Computed values

Calculations on the gas-phase dissociative electron attachment e⁻ + ZnH(NHtBu) → ZnH + NHtBu⁻ with ωB97M-V//ωB97X-D3(BJ) (remark: not checked against measurements) yield a 0 K thermochemical limit for the reaction of 2.63 eV.